Calculations on tin sulfide (Sn6S5) [No. 12] with HSE06 yield a D(E) averaged from about 0.4 eV below to about 0.4 eV above EF of 0.236 states/eV per atom. With HISS+SOC, we obtain for GaAsS4 [No. 82] (in the InAsS4 lattice) a calculated Eg^dir of 4.031 eV, an arithmetic mean of the Voigt and Reuss shear moduli of 13.95 GPa, a polycrystalline Young's modulus (Hill) of 31.98 GPa, a C11 of 31.26 GPa, a C12 of -4.09 GPa and a C13 of 13.92 GPa. With PBEsol, we obtain for the Ag-Al compound Ag2Al3 [No. 164] a calculated band gap of 0.0 eV. Calculations on the Zr-Al-Ni compound ZrAlNi6 [No. 123] with r2SCAN+rVV10 yield a mean atomic volume of 12 Å3/atom. With HSE06+D3, we obtain for C7H3F2N [No. 11] (at 3 gigapascals) a calculated Eg^dir of 4.249 eV and a hole effective mass (harmonic mean over directions) of 2.281 m0. With PET-OMat-S (machine-learned potential), we obtain for B2 RuV [No. 221] a K0 of 227 GPa. With r2SCAN-L, we obtain for the Ir-Al compound IrAl2 [No. 225] (+1% [111] uniaxial strain) a D(E) averaged from about 0.2 eV below to about 0.2 eV above EF of 0.423 states/eV per atom, a mean Fermi velocity ⟨vF⟩ of 8.416 10⁵ m/s, an energy difference ΔE with respect to the unstrained lattice of 0.544 meV/atom and an applied uniaxial stress (σ > 0 for tension) of 1.129 GPa. Calculations on C10H8Cl2AuI2N2 [P-1] with EV93 (remark: doubtful: a missing or small moment may come from starting with too little spin, or none) yield a D(E) averaged from about 0.4 eV below to about 0.4 eV above EF of 0.110 states/eV per atom. Calculations on the Yb-Mn-In compound YbMnIn5 [No. 123] with r2SCAN yield a density of 7.999 g/cm3, a mean nearest-neighbor separation of 2.935 Å, an a-axis lattice constant of 4.703 Å, a c-axis length of 7.529 Å and a Mn-site bond length averaged over the 8 nearest neighbours of 2.819 Å. With rev-vdW-DF2, we obtain for Hf2S2TeSe [No. 26] a ΔHf of -1.4 eV per atom. With rVV10, we obtain for C10H4As2S2 [P21/c] a ΔHf of 0.3 eV per atom. Calculations on titanium tungsten niobium carbide (TiWNbC3) [No. 156] with HSE12s yield a calculated band gap of 0.0 eV.